Simulation summary

Formula  Symmetry  Case  Theory  Remark  Result
In<sub>6</sub>Pd<sub>4</sub>Sr(001)  I-42m  10.0 Å thick  r²SCAN  -  γ<sub>surf</sub> 1.04 J/m2
rocksalt SeSn  -  Br incorporated on the Se sublattice (Br<sub>Se</sub>), 1 in every 16 substituted  HSE06  -  calculated occupied-unoccupied gap 0.000 eV
V3Al  Fm-3m  -  PET-OMAD-S (machine-learned potential)  -  enthalpy of formation -0.08 eV per atom
VGa2Al8  P-1  -  PET-OMAD-S (machine-learned potential)  without LO-TO splitting  ω<sub>max</sub>(Γ) 355 cm⁻¹